DFT results

isolated slab with 6 metal-atom layers built from bulk P42/nmc ZrO2 in the (110) orientation, indices for (a, b, c) = (3.6, 3.6, 5.2) Å, 1 HCl(ads) per 26 Å² on each side
functional: one-shot HSE06 on r2SCAN+rVV10 orbitals and geometries
remark: not checked against measurements
parent-crystal ΔE vs. bulk monoclinic (P21/c): 96.6 meV per cation